Computed values

At the rev-vdW-DF2 level, the reaction MoHO2Cl* + H* → MoO2Cl* + H2* on Mo(110) (remark: this method puts whole depositions too far uphill) shows a reaction energy (each species adsorbed separately) of 0.79 eV.